First-principles data

compound  symmetry  case  theory  remark  result
gaseous BH(AsH3)⁺  -  rearranged, cation of: (arsine)hydridoboron  ωB97M-V//ωB97X-D3(BJ)  -  GS spin multiplicity 2
Zn-V co-doped wurtzite AlN with 25% Zn and 12.5% V on the cation sites  -  σ = 0, Al₃₀Zn₁₂V₆N₄₈ SQS (one configuration), lowest path found for P reversal of 48 f.u., no constraint on the path  HSE06 on r²SCAN+rVV10 geometries  not checked against measurements  polarization reversal barrier 64.8 meV per formula unit
Lu₂ReC₂  Pnma  r2SCAN-relaxed structure, b < a < c  LAK + Boltzmann transport with a constant mean free path  the same calculation in r2SCAN missed its lab check  normal Hall coefficient at 295 K (low field along a, negative for n-type conduction) -1.51 ×10⁻¹⁰ m³/C; ordinary RH at 295 K (H ∥ b, low-field limit, negative if electron-like) 12.7 ×10⁻¹⁰ m³/C; low-field ordinary Hall coeff. (295 K, B ∥ c, n-type negative) 0.120 ×10⁻¹⁰ m³/C; orientationally averaged weak-field ordinary Hall coefficient at 295 K 3.78 ×10⁻¹⁰ m³/C
lanthanum tritelluride  Cmcm  r²SCAN meta-GGA geometry, axes labelled b, c, a from longest to shortest  LAK  without dispersion, so weakly bound layers or chains may lie too far apart  ballistic conductance per unit area across the (111) plane 0.381 ×10¹⁵ S/m²